DFT (r2SCAN) gives In substituting for Ba in Ba2GaTaO6 (Fm-3m) (1 in 8) a lattice constant a of 8.046 Å, a mean distance from the doped site to its 12 nearest neighbours of 2.824 Å and a change in volume per atom of -0.905 %.